Calculated properties

According to ωB97M-V//PBE0-D3(BJ), the gas-phase reaction SiH3Br → SiH2Br + H (remark: not checked against measurements) has a ΔH_rxn at 298 K of 382.6 kJ/mol. According to ωB97M(2)//PBE0-D3(BJ), the gas-phase reaction AlHF2 → AlF2 + H (remark: not checked against measurements) has a ΔH_rxn at 298 K of 355.3 kJ/mol. At the ωB97M-V//ωB97X-D3(BJ) level, the protolysis reaction TiCl4(g) + (CH3)2NNH2(g) → Ti(CH3N(CH3)NH)Cl3(g) + HCl(g) (remark: this method missed its lab check on transition metals' reaction enthalpies) shows a heat of reaction ΔH at 298 K of -13.9 kJ/mol, a Gibbs free energy of the products relative to the reactants at 100 °C and 1 bar of -6.9 kJ/mol, a Gibbs free energy of the products relative to the reactants at 200 °C and 1 bar of -4.9 kJ/mol, a Gibbs free energy of the products relative to the reactants at 300 °C and 1 bar of -3.1 kJ/mol and a Gibbs free energy of the products relative to the reactants at 400 °C and 1 bar of -1.5 kJ/mol. At the ωB97M(2)//PBE0-D3(BJ) level, the gas-phase reaction TiCl4 + H2O → TiCl3(OH) + HCl (remark: not checked against measurements) shows a heat of reaction at 298 K (ΔH, negative if exothermic) of 12.1 kJ/mol. At the ωB97M(2)//PBE0-D3(BJ) level, the gas-phase reaction BHI2 → BI2 + H (remark: not checked against measurements) shows a ΔH_rxn at 298 K of 426.6 kJ/mol. At the r2SCAN-D4//ωB97X-D3(BJ) level, the gas-phase formation of SiBr3NHNH2 and HBr from SiBr4 and N2H4 by protonolysis shows a heat of reaction ΔH at 298 K of 1.9 kJ/mol. According to PBE0-D3(BJ)//ωB97X-D3(BJ), the addition WO2Cl2(g) + HI(g) → WO(OH)Cl2I(g) (remark: not checked against measurements) has a heat of reaction ΔH at 298 K of -37.3 kJ/mol. At the rev-vdW-DF2//PBE0-D3(BJ) level, the gas-phase reaction CFCOH → CHF + CO (remark: not checked against measurements) shows a ΔH_rxn at 298 K of 81.9 kJ/mol. According to rev-vdW-DF2//PBE0-D3(BJ), the gas-phase reaction AlH(CH3)Cl → Al(CH3) + HCl (remark: the same calculation in ωB97M-V missed its lab check) has a ΔH_rxn at 298 K of 259.7 kJ/mol. At the rev-vdW-DF2//PBE0-D3(BJ) level, the gas-phase reaction CHCCHO → CHCCO + H shows a ΔH_rxn at 298 K of 339.4 kJ/mol. According to PBE0-D3(BJ)//ωB97X-D3(BJ), the gas-phase silylation Rh(acac)(cod) + SiH4 → Rh(SiH3)(cod) + Hacac (Hacac: acetylacetone (enol), acac: acetylacetonate, cod: 1,5-cyclooctadiene) (remark: not checked against measurements) has a heat of reaction ΔH at 298 K of 128.6 kJ/mol. According to CCSD(T)//PBE0-D3(BJ), the gas-phase reaction ReO3Me + HF → ReO3F + CH4 (remark: not checked against measurements) has a heat of reaction at 298 K (ΔH, negative if exothermic) of -54.4 kJ/mol. According to CCSD(T)//PBE0-D3(BJ), the gas-phase reaction NiBr2 + H2 → NiHBr + HBr (remark: not checked against measurements; the program warned about an electronic state) has a heat of reaction at 298 K (ΔH, negative if exothermic) of 134.9 kJ/mol. At the ωB97M-V//ωB97X-D3(BJ) level, the gas-phase reaction Hf(MeCp)2(CH3)2 + HOSiH2OSiH2OH → Hf(OSiH2OSiH2OH)(MeCp)(CH3)2 + MeCpH (second reactant: a molecular model of a pair of neighbouring silanols; surface modeled: silica; MeCpH: 1-methylcyclopentadiene) (remark: not checked against measurements; the new group bends back onto the metal, which a surface may not allow) shows a heat of reaction ΔH at 298 K of -22.0 kJ/mol, a Gibbs free energy of the products relative to the reactants at 100 °C and 1 bar of -23.9 kJ/mol, a Gibbs free energy of the products relative to the reactants at 200 °C and 1 bar of -24.1 kJ/mol, a Gibbs free energy of the products relative to the reactants at 300 °C and 1 bar of -24.3 kJ/mol and a Gibbs free energy of the products relative to the reactants at 400 °C and 1 bar of -24.3 kJ/mol. At the r2SCAN+rVV10//PBE0-D3(BJ) level, the gas-phase reaction SiCl2(CH3)2 → SiCl2CH3 + CH3 (remark: not checked against measurements) shows a ΔH_rxn at 298 K of 360.9 kJ/mol. According to r2SCAN+rVV10//PBE0-D3(BJ), the gas-phase reaction cyclo[CH2CHCHCH2CHCHCHCH] → cyclo[CH2CHCHCHCHCHCHCH] + H has a ΔH_rxn at 298 K of 274.4 kJ/mol.